{"formula": "MoSi2-type AlCr2", "case": "Hf replacing Cr, 1 in 18", "xc": "DFT (PBEsol)", "electronic density of states near the Fermi level (within about 0.4 eV) [states/eV per atom]": 0.785}
{"formula": "GaNi2Co5", "sg": "#38", "case": "neutral Ni-on-Co antisite (site 1 of 3), 32-atom cell", "xc": "DFT (PBEsol)", "electronic density of states near the Fermi level (within about 0.4 eV) [states/eV per atom]": 1.071, "degree of spin polarisation around EF [%]": -55.44, "total spin moment per cell [Bohr magnetons]": 32.66, "largest local spin magnetic moment μ_spin [Bohr magnetons]": 1.691}
{"formula": "CaLaAl2Si2", "sg": "P-3m1", "case": "Hf substituting for Ca, 1 in 4", "xc": "r2SCAN+D3(BJ)", "electronic density of states near the Fermi level (within about 0.4 eV) [states/eV per atom]": 0.337}
{"formula": "Sn2Ge3", "sg": "C2/m", "case": "Si substituting for Ge (site 2 of 3), 1 in 18", "xc": "optPBE-vdW", "electronic density of states near the Fermi level (within about 0.4 eV) [states/eV per atom]": 0.118}
{"formula": "Al6Cu2RuW", "sg": "#38", "case": "neutral W-on-Cu antisite (14-fold site), 30-atom cell", "xc": "r2SCAN meta-GGA", "electronic density of states near the Fermi level (within about 0.4 eV) [states/eV per atom]": 0.382}
{"formula": "Cu2LaMg6", "sg": "#123", "case": "Cd replacing Mg (site 2 of 3), 1 in 24", "xc": "r2SCAN meta-GGA", "electronic density of states near the Fermi level (within about 0.4 eV) [states/eV per atom]": 0.501}
{"formula": "FeRh2S4", "sg": "I41/amd", "case": "Ni substituting for Fe, 1 in 4", "xc": "SCAN+rVV10", "electronic density of states near the Fermi level (within about 0.4 eV) [states/eV per atom]": 0.535}
{"formula": "Sn2InPd2RhY3", "sg": "#8", "xc": "DFT (PBEsol)", "electronic density of states near the Fermi level (within about 0.4 eV) [states/eV per atom]": 0.538}
{"formula": "SnRh2BaAs", "sg": "#107", "xc": "r2SCAN+SOC", "electronic density of states near the Fermi level (within about 0.4 eV) [states/eV per atom]": 0.470}
{"formula": "ZnPd3Sr2Si4", "sg": "#21", "case": "Ga replacing Si (site 3 of 3), 1 in 12", "xc": "HSE06 hybrid DFT", "electronic density of states near the Fermi level (within about 0.4 eV) [states/eV per atom]": 0.329}
{"formula": "alpha-WP2", "xc": "MN15-L", "remark": "doubtful: the average over energy may be far from the value at the Fermi level itself, and can even change the other way", "electronic density of states near the Fermi level (within about 0.4 eV) [states/eV per atom]": 0.297}
{"formula": "Ir6ZrHfGe8", "sg": "#8", "xc": "SCAN+rVV10", "electronic density of states near the Fermi level (within about 0.4 eV) [states/eV per atom]": 0.432}
{"formula": "RhZnF6", "sg": "#148", "xc": "DFT (PBEsol)", "electronic density of states near the Fermi level (within about 0.4 eV) [states/eV per atom]": 0.622, "degree of spin polarisation around EF [%]": -56.74, "largest local spin magnetic moment μ_spin [Bohr magnetons]": 0.571}
{"formula": "GaCuMg6", "sg": "#38", "case": "Mn replacing Mg (site 2 of 4), 1 in 24", "xc": "r2SCAN meta-GGA", "electronic density of states near the Fermi level (within about 0.4 eV) [states/eV per atom]": 0.329, "degree of spin polarisation around EF [%]": -7.03, "total spin moment per cell [Bohr magnetons]": 3.765, "largest local spin magnetic moment μ_spin [Bohr magnetons]": 3.969}
{"formula": "Al5Cu2NiIr2", "sg": "#38", "xc": "r2SCAN meta-GGA", "electronic density of states near the Fermi level (within about 0.4 eV) [states/eV per atom]": 0.273}
{"formula": "Hf2Zr2Co2In5", "sg": "P2/m", "case": "neutral In-on-Hf antisite, 33-atom cell", "xc": "r2SCAN+rVV10", "electronic density of states near the Fermi level (within about 0.4 eV) [states/eV per atom]": 0.481}
{"formula": "Sn2Ti2TaSe10", "sg": "#156", "case": "As replacing Se (site 9 of 10), 1 in 30", "xc": "HSE03", "electronic density of states near the Fermi level (within about 0.4 eV) [states/eV per atom]": 0.256}
{"formula": "Ru3CoAgAl5", "sg": "Cm", "case": "neutral Ru vacancy (next to 1 Ag, 7 Al, 2 Co and 4 Ru), 30-atom cell", "xc": "DFT (PBEsol)", "electronic density of states near the Fermi level (within about 0.4 eV) [states/eV per atom]": 0.571, "degree of spin polarisation around EF [%]": -24.91, "total spin moment per cell [Bohr magnetons]": 6.298, "largest local spin magnetic moment μ_spin [Bohr magnetons]": 1.784}
{"formula": "Co3Ir3W2", "sg": "#187", "case": "Rh replacing Ir, 11.1% Rh", "xc": "r2SCAN meta-GGA", "electronic density of states near the Fermi level (within about 0.4 eV) [states/eV per atom]": 0.548, "degree of spin polarisation around EF [%]": -5.27, "total spin moment per cell [Bohr magnetons]": 9.904, "largest local spin magnetic moment μ_spin [Bohr magnetons]": 1.318}
{"formula": "Ta4BaLi3O12", "sg": "#204", "xc": "WC", "electronic density of states near the Fermi level (within about 0.4 eV) [states/eV per atom]": 0.137}
{"formula": "Ti6FeIn2", "sg": "P-62m", "xc": "DFT (PBEsol)", "electronic density of states near the Fermi level (within about 0.4 eV) [states/eV per atom]": 1.204}
{"formula": "Al2CrTi3C2", "sg": "#156", "xc": "HSEsol", "electronic density of states near the Fermi level (within about 0.4 eV) [states/eV per atom]": 0.310}
{"formula": "GaAu2Y3", "sg": "#123", "xc": "r2SCAN meta-GGA", "electronic density of states near the Fermi level (within about 0.4 eV) [states/eV per atom]": 0.553}
{"formula": "Ta2W2S7Te", "sg": "P3m1", "xc": "r2SCAN+D3(BJ)-ATM+SOC", "electronic density of states near the Fermi level (within about 0.4 eV) [states/eV per atom]": 0.340}